DFT results

compound, system, functional, remark, ¹⁷O quadrupolar coupling constant C_Q [MHz]
amorphous InGaZnO4, "O atom (bonded to 1 In and 2 Ga; 3.00 Å from the defect) at interstitial H (charge -1; as a hydroxyl; nearest metals Ga at 2.5 Å, Zn at 2.7 Å, In at 3.0 Å, In at 3.2 Å and Zn at 3.6 Å)", HSE06 on r2SCAN geometries, "such values missed their lab check; a learned potential made the glass; metals trap two of the electrons, and in HSE06 such forms are almost never as stable as charge +1; includes a lasting rearrangement of the glass", 5.74